| Compound | System | Functional | Remark | Equilibrium trap charge state with EF at Ev of Si [e] | Stable charge state with the Fermi level at the conduction band minimum of Si [e] |
|---|---|---|---|---|---|
| near-interface O interstitial in SiO2/Si(111) | 5.6 Å into the amorphous SiO2 from interface 2, bonded to 2 Si at charge 0, bonded to 2 Si at charge -2 | HISS | one site in one model; shallow levels aren't counted; the defect moves or rebonds away from this site; its depth differs with its charge | 0.00 | -2 |
| Si4O5N2/Si(001) interface with a nearby oxygen vacancy | 4.7 Å into the amorphous Si4O5N2 from interface 1, at a site bonded to 2 Si | r2SCAN | one site in one model; shallow levels aren't counted; the defect moves or rebonds away from this site; its rebonding leaves an atom further out short of a bond | 1 | 0.00 |
| O vacancy near the interface of HfO2/SiO2 on Si(001) (model 2) | 3.7 Å into the amorphous HfO2 from interface 3, the second interface of SiO2 with HfO2, at a site bonded to 3 Hf | HISS | one site in one model; shallow levels aren't counted; a lower structure may be missing | 2 | 0.00 |